First-principles data

Compound & Symmetry & Method & Formation energy from the elements [eV atom⁻¹] \\
\hline
Y$_2$SiS & R-3m & r²SCAN+rVV10 & -1.60 \\